Simulation summary

## Ti3NiAg2Al15 (Cm)
rev-vdW-DF2 results
calculated band gap: 0.00 eV

## TiPd8 (I4/mmm)
hybrid DFT (HSE06) results
calculated band gap: 0.00 eV

## Sc2PdZn6 (C2/m), (110) surface, 9.5 Å film
hybrid DFT (HSE06) results
calculated band gap: 0.00 eV

## orthorhombic SrHN (Cmcm), (1 0 0) surface plane, 12.9 Å thick
hybrid DFT (HSE06) results
calculated band gap: 1.69 eV